Crystal; Symmetry; Method; Result
C₃Ga₃Mo₂Sc₄; C2/c; r2SCAN meta-GGA; "n(Sc 3d) per atom summed over filled states 1.8; occupied Sc 3d band center relative to the Fermi level -2.32 eV; n(Mo 4d) per atom summed over filled states 5.1; occupied Mo 4d band center relative to the Fermi level -2.99 eV; n(Ga 4s) per atom summed over filled states 1.2; occupied Ga 4s band center relative to the Fermi level -6.11 eV"
BiHo₅Ni₂; I4/mcm; r2SCAN meta-GGA; "n(Bi 6p) per atom summed over filled states 3.8; occupied Bi 6p band center relative to the Fermi level -3.11 eV"
Al₉BO₁₉Si₂; Cm; r2SCAN meta-GGA; "n(O 2p) per atom summed over filled states 5.2; band center ε_2p − E_VBM of occupied O states -2.91 eV"
Ba₃CeHf₂O₉; P3̄m1; r2SCAN meta-GGA; "n(Hf 5d) per atom summed over filled states 1.8; band center ε_5d − E_VBM of occupied Hf states -2.64 eV; n(O 2p) per atom summed over filled states 5.0; band center ε_2p − E_VBM of occupied O states -1.58 eV"